{"formula": "a-In-Zn-O (cation ratio In:Zn = 5:1)", "case": "O atom (neighbours In at 2.07 Å (which has 3 O), In at 2.16 Å (6 O), In at 2.28 Å (6 O), In at 2.36 Å (6 O); 3.08 Å from the defect) at an O vacancy (charge +1; the missing O was bonded to 3 In; nearest metals In at 1.8 Å, In at 2.0 Å, In at 2.2 Å, In at 3.6 Å and In at 3.6 Å)", "xc": "HSE06 on r2SCAN geometries", "remark": "a learned potential made the glass; this form is never the stable one in HSE06", "Ns↑ − Ns↓ in the atom's PAW sphere [electrons]": 0.004, "np↑ − np↓ within the atomic PAW sphere [electrons]": 0.062}
{"formula": "polar orthorhombic (Pca21) Hf0.5Zr0.5O2 with Lu on 6.25% of the cation sites and Ta on 6.25% of the cation sites", "case": "unstressed, disorder represented by a single Hf14Zr14Lu2Ta2O64 quasirandom cell", "xc": "DFT (r2SCAN)", "remark": "not checked against measurements", "mean electronic dielectric constant": 4.89}
{"formula": "loss of one H atom from adsorbed AlHCl to the Al/Co-terminated CoAl(110) surface, leaving AlCl* and H*", "xc": "rev-vdW-DF2", "Al-H bond length in the transition state (breaking bond) [Å]": 2.24, "transition-state imaginary-mode wavenumber with immobile slab atoms, sign dropped [cm⁻¹]": 332, "Bader charge on the adsorbate in the transition state (net) [e]": 0.56}
{"formula": "stack of α-In2Se3-type Ga2Se3 (fourfold side up), α-In2Se3-type Ga2Se3 (fourfold side down) and α-In2Se3-type Ga2Se3 (fourfold side down) (bottom to top) in AcBbA BcCaB CaAbC stacking", "case": "site letters run upward through the stack, cations lowercase and anions uppercase", "xc": "HSE06 on r2SCAN+rVV10 geometries", "remark": "not checked against measurements", "top of the valence band at 0.32 of the distance from Γ to M referred to the vacuum level above [eV]": -6.623, "share of the VBM partial charge density in layer 1 from the bottom [%]": 0.00, "share of the VBM partial charge density in layer 2 from the bottom [%]": 0.00, "share of the VBM partial charge density in layer 3 from the bottom [%]": 100, "E_CBM at Γ w.r.t. the vacuum above the top surface [eV]": -6.226, "proportion of the conduction-band-edge state localised in layer 1 from the bottom [%]": 50}
{"formula": "the gas-phase dissociative ionization e⁻ + GaMe2(SiMe3) → GaMe2 + SiMe3⁺ + 2 e⁻", "xc": "r2SCAN-D4//ωB97X-D3(BJ)", "remark": "not checked against measurements", "thermochemical threshold at 0 K [eV]": 9.04}
{"formula": "aqueous cleavage of the Sb-O bond of Sb(OH)2-OSb(OH)2 (a cluster model of the native oxide of a III-V compound of Sb) by HF", "case": "extra explicit waters: 3, etchant: 1 M, mechanism: associative", "xc": "LC-ωPBE-D3(BJ)/SMD//B3LYP-D4", "remark": "this method missed its lab check; in ωB97M-V/SMD it lies below a neighboring minimum, so is no barrier from that side", "Gibbs free energy of the first transition state (Sb-F bond formation and 2 H transfers) relative to the separated reactants at 25 °C [kJ mol⁻¹]": 26.1}
{"formula": "amorphous In2O3", "case": "In atom (bonded to 5 O; 2.59 Å from the defect) at interstitial H (charge +1; as a hydroxyl; nearest metals In at 2.6 Å, In at 2.6 Å, In at 2.6 Å, In at 3.1 Å and In at 3.5 Å)", "xc": "DFT (r2SCAN)", "remark": "such values missed their lab check, which had only other elements; a learned potential made the glass", "quadrupole coupling constant C_Q of ¹¹⁵In [MHz]": 176, "asymmetry ηQ of the quadrupole coupling tensor": 0.37}
{"formula": "amorphous In-Ga oxide (In:Ga = 1:2)", "case": "O atom (bonded to 2 In and 2 Ga; 3.70 Å from the defect) at interstitial H (charge -1; as a hydroxyl; nearest metals Ga at 2.5 Å, In at 2.6 Å, Ga at 2.7 Å, In at 2.7 Å and In at 3.5 Å)", "xc": "DFT (r2SCAN)", "remark": "not checked against measurements; a learned potential made the glass; metals trap two of the electrons, and in HSE06 such forms are almost never as stable as charge +1; includes a lasting rearrangement of the glass; without the cell's charged background, about 0.2 eV higher per unit of positive charge; with the core hole its sign may differ", "O 1s BE shift (initial state only) vs. mean O BE of the defect-free film [eV]": -0.39, "defect-induced initial-state shift in the O 1s binding energy of the same atom [eV]": -0.37}
{"formula": "the gas-phase dissociation CClBr2 → CBr2 + Cl", "xc": "r2SCAN-D4//ωB97X-D3(BJ)", "remark": "not checked against measurements", "BDE(0 K) [eV]": 3.11}
{"formula": "gas-phase dissociative ionization e⁻ + GeHEt2 → GeEt2 + H⁺ + 2 e⁻", "xc": "ωB97M-V//ωB97X-D3(BJ)", "remark": "not checked against measurements", "thermochemical threshold at 0 K [eV]": 15.71}
{"formula": "orthorhombic In2Ba", "sg": "Imma", "case": "r2SCAN-relaxed structure, a < b < c", "xc": "DFT-PBEsol", "ballistic conductance per unit area across the (111) plane [×10¹⁵ S/m²]": 0.161}
{"formula": "gas-phase reaction ReO3Br → ReO3 + Br", "xc": "PBE0-D3(BJ)", "BDE_298 [kJ mol⁻¹]": 347.7, "reaction entropy at 298 K and 1 bar [J/(mol K)]": 141}
{"formula": "bare NiAl(110)", "case": "F atom (bonded to Al of the surface) of reacted NF3 (split into N (on Al and Ni) and 3 × F (on Al)), coverage 1.08 per nm²", "xc": "PBEsol ΔSCF on r2SCAN+rVV10 geometries", "remark": "its lab check passed, but had no case like this; other products may be lower", "F 1s binding energy (referenced to the Fermi level, calibrated to one measured line) [eV]": 683.56}
{"formula": "Al", "sg": "Fm-3m", "case": "jump of one solute Cu atom into a neighboring Al vacancy, 2.83 Å jump with fractional vector 0, 0.5, 0.5", "xc": "RPBE + a wind-force scattering model", "remark": "the same calculation in r2SCAN missed its lab check", "wind effective charge–resistivity product K for current along the hop direction (negative if the atom is pushed with the electrons) [μΩ·cm]": -90}
{"formula": "an O vacancy in amorphous In-Ga oxide (In:Ga = 1:5)", "case": "180-atom sample no. 8, Fermi level at the conduction band minimum, against ½O2", "xc": "DFT (r2SCAN)", "remark": "a learned potential made the glass; not checked against measurements", "site-minimum formation energy, charge +2 [eV]": 2.39, "site-minimum formation energy, charge 0 [eV]": 2.89}
{"formula": "reaction 17/4 NbSi2(s) + Nb(N(CH3)2)5(g) → 5/4 Si3N4(s) + 21/4 NbC(s) + 19/4 SiC(s) + 15 H2(g)", "xc": "optB88-vdW//rev-vdW-DF2", "remark": "this method missed its lab check, putting depositions too far uphill", "reaction energy without zero-point or thermal corrections [eV]": -9.09, "thermodynamic driving force as ΔG of reaction at 200 °C, each gas at 1 bar [eV]": -19.60, "thermodynamic driving force as ΔG of reaction at 300 °C, each gas at 1 bar [eV]": -21.10, "thermodynamic driving force as ΔG of reaction at 400 °C, each gas at 1 bar [eV]": -22.64}
{"formula": "tetragonal Au2Y", "sg": "I4/mmm", "case": "r2SCAN lattice parameters and atomic positions", "xc": "r2SCAN + Boltzmann transport with a constant relaxation time", "remark": "this method missed its lab check on Hall coefficients for a constant mean free path; the mean Hall coefficient's sign depends on the scattering that is assumed", "normal Hall coefficient at 295 K (low field along a, negative for n-type conduction) [×10⁻¹⁰ m³/C]": -3.21, "RH (ordinary, B → 0, B ∥ c, T = 295 K, negative if electron-like) [×10⁻¹⁰ m³/C]": 1.30, "directionally averaged low-field Hall coefficient R0 at T = 295 K [×10⁻¹⁰ m³/C]": -1.71}
{"formula": "monoclinic HfO2", "case": "interstitial C atom, total magnetic moment 1 μB for q = -1 and 0 μB for q = -2, metastable configuration at q = -1", "xc": "DD-r2SCAN", "remark": "one charge is never the lowest (negative U); such values missed their lab check", "lattice relaxation energy in charge state -1, starting from the relaxed structure of charge state -2 [eV]": 1.17, "Huang–Rhys factor in charge state -1, starting from the geometry of charge state -2": 35, "effective phonon frequency ħΩ for charge state -1 in the -1/-2 configuration coordinate diagram [meV]": 28, "lattice relaxation energy in charge state -2, starting from the relaxed structure of charge state -1 [eV]": 1.21, "Huang–Rhys factor in charge state -2, starting from the geometry of charge state -1": 31, "effective phonon frequency ħΩ for charge state -2 in the -1/-2 configuration coordinate diagram [meV]": 33}
{"formula": "amorphous In-Ga-Zn oxide (In:Ga:Zn = 5:1:3)", "case": "metal atom (of those within 4 Å) whose 1s level changes most at an O vacancy (charge +2)", "xc": "LAK ΔSCF on r2SCAN geometries", "remark": "not checked against measurements; a learned potential made the glass; some sites aren't minima in HSE06; some sites include a lasting rearrangement of the glass", "1σ spread of the In 3d core-level binding-energy shift over 10 sites where that atom is In [eV]": 0.31}
{"formula": "sapphire (Al2O3)", "case": "Si substitutional on Al, -1 charge state, excluding phonon scattering by free carriers, isotropic average", "xc": "HSE06 (partly with r2SCAN force constants) + T-matrix and Boltzmann transport", "remark": "the same calculation in r2SCAN missed its lab check on dopants that give free carriers; the defect's scattering is probably a little low", "critical defect density nc for a 10% loss of lattice thermal conductivity (LTC) at room temperature [cm⁻³]": 2.3e+19, "critical defect density nc for a 50% loss of lattice thermal conductivity (LTC) at room temperature [cm⁻³]": 3.8e+20}
{"formula": "solid Ba(C12H26O6)(hfac)2 (C12H26O6 has SMILES COCCOCCOCCOCCOCCOC)", "case": "crystal of discrete molecules packed in C2/c, 4 f.u. in the primitive cell", "xc": "rev-vdW-DF2", "remark": "this method missed its lab check on differences between like compounds; this functional's sublimation energies depend on the pseudopotentials", "sublimation energy at 0 K without ZPE [kJ mol⁻¹]": 160.3, "ΔH_subl at 298 K (est., static energy less 2RT) [kJ mol⁻¹]": 155.3, "E_coh (relative to isolated molecules at the in-crystal geometry) [kJ mol⁻¹]": 171.6, "single-molecule energy change on optimisation in vacuo from the solid-state geometry [kJ mol⁻¹]": -11.3}
{"formula": "clean (111) surface of platinum", "case": "reaction Hf(NMe2)4 → C8H23HfN4* + H* (by C-H scission; Hf(NMe2)4 = tetrakis(dimethylamido)hafnium) at a full inhibitor layer of butanethiol (bound by BuSH → C4H9S* + ½ H2; 5.4 per nm²), A = 1.67 nm², P = 10 Pa", "xc": "transition-state theory on optB88-vdW//r2SCAN+rVV10", "remark": "not checked against measurements; a higher saddle may lie on the way; a surface atom is drawn up, over an unknown barrier; an unconfirmed saddle; with estimated vibrations", "Arrhenius activation energy Ea with the adsorbed state as initial state, T = 250 °C [eV]": 2.31, "log10[k(250 °C)/s⁻¹] for the adsorbed precursor state reacting": -13.0, "log10 γ (γ = reaction probability per collision) at 250 °C": -25.4}
{"formula": "a-In-Zn-O (cation ratio In:Zn = 1:3)", "case": "Zn atom (bonded to 5 O; to 4 O without the defect; 3.98 Å from the defect) at an O vacancy (charge +2; the missing O was bonded to 1 In and 3 Zn; nearest metals In at 2.1 Å, Zn at 2.3 Å, Zn at 2.7 Å, Zn at 3.1 Å and Zn at 3.2 Å)", "xc": "HSE06 on r2SCAN geometries", "remark": "such values missed their lab check; a learned potential made the glass", "⁶⁷Zn NMR quadrupolar coupling parameter C_Q [MHz]": -25.6}
{"formula": "gas-phase ion-pair dissociation e⁻ + CHF3 → CF3⁺ + H⁻ + e⁻", "xc": "PBE0-D3(BJ)//ωB97X-D3(BJ)", "remark": "not checked against measurements", "thermochemical threshold at 0 K [eV]": 12.82}